crystal  space group  system  functional  result
dipotassium tritelluride  Pnma  -  DFT-PBEsol  maximum distance from K to its first-shell neighbors 3.878 Å
Cu2 K1 Se4 Ta1  Ama2  biaxial ε∥ = -2%, (010) plane  DFT (r2SCAN)  maximum distance from K to its first-shell neighbors 3.834 Å; out-of-plane strain normal to (010) 1.676 %
Cu1 K1 S4 Y2  Cmcm  biaxial ε∥ = +1%, (001) plane  DFT-PBEsol  maximum distance from K to its first-shell neighbors 3.214 Å; out-of-plane strain normal to (001) -0.620 %
Cl3 Fe1 K1  Pnma  biaxial ε∥ = -1.5%, (010) plane  DFT-PBEsol  maximum distance from K to its first-shell neighbors 3.298 Å; out-of-plane strain normal to (010) 3.211 %
K6 O7 Si2  P2_1/c  4 GPa  DFT (r2SCAN)  maximum distance from K to its first-shell neighbors 2.917 Å; volume strain εV -7.038 %
Hf2 K1 O6 Sc1  Amm2  7.5 GPa  DFT-PBE  maximum distance from K to its first-shell neighbors 3.564 Å; volume strain εV -4.864 %
Br4 Cs1 K1 Pd1  Pmmm  -  DFT-PBE  maximum distance from K to its first-shell neighbors 3.519 Å
KAu3S2  C2/m  -0.75% biaxial strain in the (001) plane  DFT-PBE  maximum distance from K to its first-shell neighbors 3.545 Å
K1 La1 O6 Sn2  Amm2  biaxial ε∥ = -2%, (010) plane  DFT-PBE  maximum distance from K to its first-shell neighbors 3.071 Å; out-of-plane strain normal to (010) 1.447 %
K1 La1 O6 Zr2  Pmm2  8 GPa  DFT-PBEsol  maximum distance from K to its first-shell neighbors 3.493 Å; volume strain εV -4.888 %
RbKDy2S4  C2/m  -3% biaxial strain in the (001) plane  DFT-PBE  maximum distance from K to its first-shell neighbors 3.247 Å; out-of-plane strain normal to (001) 1.663 %